DFT results

compound, space group, method, bulk modulus B [GPa]
TaWV2C4, C2/m, DFT (PBEsol), 336